Calculated properties

compound; space group; system; theory; remark; CQ(⁶⁹Ga) [MHz]; site spin magnetisation (Voronoi-cell integration) [electrons]
wurtzite GaN; P63mc; Zn on Ga's site next to a vacancy of N, charge +1, spin 1/2, about Cs symmetry, nucleus: Ga with 3 N at 1.89 Å, 3.51 Å from the atom with the most spin; r2SCAN on HSE06 geometries; this charge is never the stable one; 84.8; 0.135
β-gallium sesquioxide; C2/m; substitutional Mn impurity at the Ga site, charge -1, spin 5/2, on the Ga site with 6 O at a mean 2.00 Å, about Cs symmetry, nucleus: Ga with 4 O at 1.80 to 1.87 Å, 3.37 Å from the atom with the most spin, mean of 2 alike; PBEsol on HSE06 geometries; -; 20.3; 0.009